Simulation summary

planar-constrained hexagonal h-AlN with 25% of the cations replaced by Zn and 12.5% by V, stress-free, one quasi-random Al30Zn12V6N48 cell
functional: r²SCAN+rVV10
remark: not checked against measurements
energy relative to the wurtzite-type (B4) structure: 182.0 meV per formula unit

rock salt GaN with Sb on 4.17% of the cation sites, stress-free, one quasi-random Ga46Sb2N48 cell
functional: GGA-PBEsol
remark: the same calculation in r2SCAN+rVV10 missed its lab check; an electronic state is unsure; a structure has almost no gap, so the k-mesh may be too coarse
energy relative to the wurtzite-type (B4) structure: 791.4 meV per formula unit

planar-constrained hexagonal h-AlN with 25% of the cations replaced by Ca and 25% by Hf, stress-free, one quasi-random Al24Ca12Hf12N48 cell
functional: GGA-PBEsol
remark: not checked against measurements
energy relative to the wurtzite-type (B4) structure: 68.8 meV per formula unit

planar-constrained hexagonal h-AlN with 25% of the cations replaced by Mg and 25% by Ti, stress-free, one quasi-random Al24Mg12Ti12N48 cell
functional: r²SCAN+rVV10
remark: not checked against measurements
energy relative to the wurtzite-type (B4) structure: 13.0 meV per formula unit

In-substituted AlN in the rocksalt structure (In cation-site fraction 25%), stress-free, one quasi-random Al36In12N48 cell
functional: GGA-PBEsol
remark: the same calculation in r2SCAN+rVV10 missed its lab check
energy relative to the wurtzite-type (B4) structure: 354.0 meV per formula unit

rock salt GaN with Zn on 16.7% of the cation sites and Zr on 16.7% of the cation sites, stress-free, one quasi-random Ga32Zn8Zr8N48 cell
functional: r²SCAN
remark: the same calculation in r2SCAN+rVV10 missed its lab check
energy relative to the wurtzite-type (B4) structure: 578.6 meV per formula unit

zinc blende ZnO with uncompensated vacancies on 6.25% of the O sites, stress-free, Zn48O45 cell
functional: r²SCAN+rVV10
remark: not checked against measurements
energy relative to the wurtzite-type (B4) structure: 16.9 meV per formula unit

rock salt AlN with Be on 2.08% of the cation sites and O on 2.08% of the anion sites, stress-free, one quasi-random Al47BeN47O cell
functional: r²SCAN+rVV10
remark: this method missed its lab check
energy relative to the wurtzite-type (B4) structure: 305.8 meV per formula unit

layered hexagonal ZnO (constrained planar) with 25% of the cations replaced by Mg in complete columns along the c axis, stress-free, Zn36Mg12O48 cell
functional: r²SCAN
remark: not checked against measurements
energy relative to the wurtzite-type (B4) structure: 72.9 meV per formula unit

rock salt-type GaN:Zn,Nb (25% Zn, 12.5% Nb, relative to all cations), stress-free, one quasi-random Ga30Zn12Nb6N48 cell
functional: r²SCAN
remark: the same calculation in r2SCAN+rVV10 missed its lab check
energy relative to the wurtzite-type (B4) structure: 636.8 meV per formula unit

layered hexagonal phase of Al₀.₆₇Sc₀.₃₃N with an yttrium cation fraction of 12.5%, constrained to stay flat, stress-free, one quasi-random Al26Sc16Y6N48 cell
functional: DFT-LDA
remark: not checked against measurements
energy relative to the wurtzite-type (B4) structure: 54.4 meV per formula unit

layered hexagonal phase of Al₀.₆₇Sc₀.₃₃N with a boron cation fraction of 8.33%, constrained to stay flat, stress-free, one quasi-random Al28Sc16B4N48 cell
functional: r²SCAN
remark: not checked against measurements
energy relative to the wurtzite-type (B4) structure: 146.1 meV per formula unit

layered hexagonal (held flat) GaN with Sc on 20.8% of the cation sites, stress-free, one quasi-random Ga38Sc10N48 cell
functional: DFT-LDA
remark: not checked against measurements
energy relative to the wurtzite-type (B4) structure: 289.1 meV per formula unit

planar-constrained hexagonal h-GaN with 16.7% of the cations replaced by Be and 16.7% by Sn, stress-free, one quasi-random Ga32Be8Sn8N48 cell
functional: HSE06 on r²SCAN+rVV10 geometries
remark: not checked against measurements
energy relative to the wurtzite-type (B4) structure: 395.2 meV per formula unit

layered hexagonal phase of Al₀.₈₃Sc₀.₁₇N with a lanthanum cation fraction of 2.08%, constrained to stay flat, stress-free, one quasi-random Al39Sc8LaN48 cell
functional: r²SCAN+rVV10
remark: not checked against measurements
energy relative to the wurtzite-type (B4) structure: 170.5 meV per formula unit

Al₀.₆₇Sc₀.₃₃N in the sodium chloride structure with Zn occupying 6.25% of the cation positions and 2.08% of the N positions left vacant to balance the charge, stress-free, one quasi-random Al29Sc16Zn3N47 cell
functional: HSE06 on r²SCAN+rVV10 geometries
remark: the same calculation in r2SCAN+rVV10 missed its lab check
energy relative to the wurtzite-type (B4) structure: 111.5 meV per formula unit

Ca-substituted ZnO in the rocksalt structure (Ca cation-site fraction 33.3%), stress-free, one quasi-random Zn32Ca16O48 cell
functional: DFT-LDA
remark: the same calculation in r2SCAN+rVV10 missed its lab check
energy relative to the wurtzite-type (B4) structure: 38.5 meV per formula unit

layered hexagonal (held flat) AlN with Ca on 18.8% of the cation sites and compensating vacancies on 6.25% of the N sites, stress-free, one quasi-random Al39Ca9N45 cell
functional: r²SCAN
remark: not checked against measurements
energy relative to the wurtzite-type (B4) structure: 185.3 meV per formula unit

rock salt-type AlN:Mg,Sn (12.5% Mg, 12.5% Sn, relative to all cations), stress-free, one quasi-random Al36Mg6Sn6N48 cell
functional: r²SCAN+rVV10
remark: this method missed its lab check
energy relative to the wurtzite-type (B4) structure: 287.6 meV per formula unit

sphalerite-structure AlN:Sc (16.7 at.% of cations), stress-free, one quasi-random Al40Sc8N48 cell
functional: r²SCAN+rVV10
remark: not checked against measurements
energy relative to the wurtzite-type (B4) structure: 76.1 meV per formula unit

sphalerite-structure GaN:Y (25 at.% of cations), stress-free, one quasi-random Ga36Y12N48 cell
functional: DFT-LDA
remark: not checked against measurements
energy relative to the wurtzite-type (B4) structure: 72.8 meV per formula unit

layered hexagonal phase of GaN with a boron cation fraction of 4.17%, constrained to stay flat, stress-free, one quasi-random Ga46B2N48 cell
functional: r²SCAN+rVV10
remark: not checked against measurements
energy relative to the wurtzite-type (B4) structure: 472.4 meV per formula unit

Al₀.₆₇Sc₀.₃₃N in the zinc blende structure with titanium occupying 4.17% of the cation sites and carbon 4.17% of the anion sites, stress-free, one quasi-random Al30Sc16Ti2C2N46 cell
functional: r²SCAN+rVV10
remark: not checked against measurements
energy relative to the wurtzite-type (B4) structure: 118.5 meV per formula unit

sphalerite-structure GaN:Sc (50 at.% of cations), stress-free, one quasi-random Ga24Sc24N48 cell
functional: DFT-LDA
remark: not checked against measurements
energy relative to the wurtzite-type (B4) structure: 65.6 meV per formula unit